Simulation summary

| compound | space group | case | theory | remark | result |
|---|---|---|---|---|---|
| CNH2 adsorbed on Ru(10-11) | - | - | rev-vdW-DF2 | - | shortest bond from adsorbate C to surface Ru 2.06 Å; shortest bond from adsorbate N to surface Ru 2.37 Å; C-N bond length within the adsorbate 1.42 Å; N-H bond length within the adsorbate 1.02 Å |
| Ti6O | P-31m, trigonal | at the r2SCAN equilibrium geometry | HSE06 + Boltzmann transport with a constant mean free path | not checked against measurements | transverse orbital magnetoresistance Δρ/ρ (averaged over three axes, with field times mean free path at 100 T nm) 1.4 %; transverse orbital magnetoresistance Δρ/ρ (averaged over three axes, with field times mean free path at 1000 T nm) 24 %; longitudinal orbital magnetoresistance Δρ/ρ (averaged over three axes, with field times mean free path at 100 T nm) 0.88 %; longitudinal orbital magnetoresistance Δρ/ρ (averaged over three axes, with field times mean free path at 1000 T nm) 11 % |
| SiClF3–TiSi2(131) adsorption system (Strukturbericht C54 substrate, Si/Ti termination, Miller indices in the a < b < c setting) | - | - | detailed balance with unit sticking on r2SCAN+rVV10//rev-vdW-DF2 | the same calculation in rev-vdW-DF2 missed its lab check on binding energies | log10 of the desorption rate constant in s⁻¹ (200 °C) 9.0; log10 of the desorption rate constant in s⁻¹ (300 °C) 10.2; log10 of the desorption rate constant in s⁻¹ (400 °C) 10.9 |
| aqueous [Cu(C3H2O4)(H2O)3] complex | - | square pyramidal, doublet, ligand bound by 2 carboxyl O; ligand, in any protonation state: malonate | B3LYP-D4/C-PCM with no outer waters | - | highest harmonic wavenumber 3839 cm-1 |
| amorphous Al2O3 bearing 7.2 OH per nm², with adsorbed TiF4 | - | intact molecule, surface coverage 0.90 nm^-2 | RPBE-D3//r2SCAN+rVV10 | not checked against measurements; partly dissociated, with a bond stretched by over 18%; one small patch, and a learned potential made the glass; the surface is metastable, as it has a lower form; a bond of the surface opens | adsorption energy (negative if bound) -1.13 eV |
| an O vacancy near the interface of amorphous HfO2 on amorphous InGaZn4O7 | - | 1.8 Å into the amorphous InGaZn4O7 from interface 1, total charge 0, reaction: the O vacancy + H2 → 2 H on its cations | r²SCAN | one path at one site in one model; not checked against measurements | energy of the final state relative to the neutral site alone and H2 in the gas 0.27 eV |
| α-cristobalite SiO2(101) with 4.9 single silanols per nm² | - | band of the C-O stretch of CO bonded to Mo (the lower in wavenumber of 2 such; 4 modes per cell) at the reacting site after the step Mo(CO)6 → Mo(CO)5* + CO, 1.6 nm² cell | PBEsol | such values missed their lab check in r2SCAN+rVV10; the product may have lower forms | harmonic wavenumber (intensity-weighted mean) 1961 cm-1 |
| gas-phase reaction Hf(CF3)Cl3 → Hf(CF3)Cl2 + Cl | - | - | a collision-limit estimate on CCSD(T)//PBE0-D3(BJ) | not checked against measurements; a species has a lower, rearranged form | log10 of an upper bound on the high-pressure rate constant in s⁻¹ (200 °C) -39.1; log10 of an upper bound on the high-pressure rate constant in s⁻¹ (300 °C) -29.2; log10 of an upper bound on the high-pressure rate constant in s⁻¹ (400 °C) -22.1 |
| reaction WH6(g) → WH5(g) + H(g) | - | - | CCSD(T)//ωB97X-D3(BJ) | not checked against measurements | bond dissociation energy at 0 K 2.76 eV |
| gas-phase EI fragmentation pathway GaH2(NH2) + e⁻ → GaH(NH2) + H⁺ + 2e⁻ | - | - | B2GP-PLYP-D3(BJ)//ωB97X-D3(BJ) | not checked against measurements | thermochemical threshold energy at 0 K 16.99 eV |
| diamond-cubic Ge | - | defect pair of a substitutional tin dopant and an interstitial hydrogen atom, total magnetization (μB): 1 for q = 0, 0 for q = -1 | HSE06 | one charge is never the lowest (negative U); such barriers missed their lab check, and real ones can be far lower | classical capture barrier from the configuration-coordinate curves (electron capture at charge 0) 0.48 eV; Marcus capture barrier (electron capture at charge 0) 0.50 eV; Marcus capture barrier (hole capture at charge -1) 0.04 eV |
| gas-phase electron–SbOCl collision process yielding the SbCl⁺ fragment ion, a neutral O atom and 2 free electrons | - | - | ωB97M-V//ωB97X-D3(BJ) | not checked against measurements | thermochemical threshold energy at 0 K 12.69 eV |
| reaction Ti(CH3CH(CH3)O)4(NH2)* + H* → Ti(CH3CH(CH3)O)3(NH2)* + CH3CH(CH3)OH* on N/Ti-terminated TiN(100) | - | - | rev-vdW-DF2 | this method missed its lab check; the saddle is only one stage's, and another may be higher; the barrier may be too low, as DFT didn't follow the whole path; DFT didn't follow the whole path | activation barrier from the separately adsorbed reactants 1.41 eV |
| Ce-doped polar orthorhombic ZrO2 (Pca2₁) with Ce on 6.25% of cation sites | - | (111) film, 0% biaxial strain, one Zr30Ce2O64 SQS | LDA | not checked against measurements | mean static permittivity (at fixed strain) 26.0; static permittivity normal to the film (at fixed strain) 26.1; mean optical permittivity 5.66; static permittivity along the long axis a (at fixed strain) 22.3; static permittivity along b (at fixed strain) 28.0; static permittivity along the polar axis c (at fixed strain) 27.9 |
| hydroxylated β-Ga2O3(010) (5.8 terminal + 5.8 bridging OH per nm²) with adsorbed GaCl3 | - | intact molecule, surface coverage 0.73 nm^-2 | r2SCAN+rVV10 | not checked against measurements; counts from the monomer, though the vapour can be largely dimers | adsorption energy (negative if bound) -1.97 eV |
| AlH2I(a) → AlH2(a) + I(a) on the Cu(111) facet | - | - | r2SCAN+rVV10//rev-vdW-DF2 | the same calculation in rev-vdW-DF2 missed its lab check | activation barrier from the adsorbed reactant 0.03 eV; energy of the transition state relative to the gas-phase reactant -2.44 eV |
| B20 RuSi | - | silicon-site arsenic | HSE06 | - | distance from the As atom to its nearest neighbour, Ru (charge +1) 2.38 Å; displacement of the As atom from the lattice site (charge +1) 0.00 Å; distance from the As atom to its nearest neighbour, Ru (charge 0) 2.37 Å; displacement of the As atom from the lattice site (charge 0) 0.01 Å |
| La-doped monoclinic Hf0.5Zr0.5O2 (P21/c) with 6.25% of cation sites doped, charge-compensating O vacancies on 1.56% of O sites and uncompensated O vacancies on a further 1.56% | - | no applied stress, one SQS realization with cell contents Hf15Zr15La2O62 | r²SCAN | not checked against measurements | shortest edge of the pseudocubic cell 5.145 Å; middle edge of the pseudocubic cell 5.237 Å; longest edge of the pseudocubic cell 5.323 Å |
| monoclinic As2Se3 | - | interstitial phosphorus atom, chemical potentials referenced to the elemental phases | r2SCAN+rVV10 with HSE06 band edges | a lower state may be missing; not checked against measurements | formation energy with Fermi level in mid gap 1.49 eV; most stable charge with Fermi level in mid gap -1 e |
| Cu2O(100) with 5.6 bridging OH/nm² (model of native copper oxide) | - | H2 adsorbed on a full inhibitor layer of acetic acid (bound by AcOH + OH* → C2H3O2* + H2O; 5.6 per nm²), A = 1.43 nm² per cell | rev-vdW-DF2//r2SCAN+rVV10 | r2SCAN+rVV10 missed its lab check on layers' densities and losses; the reference surface relaxed to a lower form | molecular adsorption energy (negative if bound) -0.04 eV |
| reaction of [Hf(HO2)(OH)3(H2O)2] with H2O2 in water to give [Hf(HO2)2(OH)2(H2O)2] and H2O | - | ligand, in any protonation state: peroxide | ωB97M-V/C-PCM//B3LYP-D4 with no outer waters | not checked against measurements, and ωB97M-V/SMD's mean absolute error on binding constants is 8.1 log units | log10 of the equilibrium constant at 25 °C -1.7 |
| M-phase (P21/c) Hf0.5Zr0.5O2 (110) film with 8 layers of metal ions and vacuum on both sides | - | Hf and Zr alternating plane by plane, 3 surface O swapped one-for-one for NH on each side of a cell of area 38 Å² | one-shot HSE06 on r2SCAN+rVV10 orbitals and geometries | not checked against measurements; sensitive to the arrangement of H; the k-mesh can miss a band edge | ionisation energy (mean of both faces) 5.70 eV; electron affinity (mean of both faces) 1.14 eV; calculated band gap (counting any surface states) 4.55 eV |
| a-InGaZnO4 (low density, 4.75 g/cc) | - | O atom (bonded to 2 In and 2 Zn; 2.37 Å from the defect) at an O vacancy holding one H (charge -1; as H on metal; the missing O was bonded to 1 In and 3 Zn; nearest metals Zn at 1.7 Å, In at 2.0 Å, Zn at 2.3 Å, Zn at 3.1 Å and Zn at 3.2 Å) | HSE06 on r2SCAN geometries | such values missed their lab check; a learned potential made the glass; it may ionize in a larger cell; metals trap two of the electrons, and in HSE06 such forms are almost never as stable as charge +1 | quadrupole coupling C_Q of ¹⁷O -2.09 MHz |
| MgO | Fm-3m | Se on O's site, neutral | PBEsol (partly with r2SCAN force constants) + T-matrix and Boltzmann transport | the same calculation in r2SCAN missed its lab check | lattice thermal conductivity at 300 K (1e17 defects/cm³) 54.2 W/(m K); lattice thermal conductivity at 300 K (1e18 defects/cm³) 53.8 W/(m K); lattice thermal conductivity at 300 K (1e19 defects/cm³) 50.7 W/(m K); lattice thermal conductivity at 300 K (1e20 defects/cm³) 37.0 W/(m K); lattice thermal conductivity at 300 K (1e21 defects/cm³) 17.4 W/(m K) |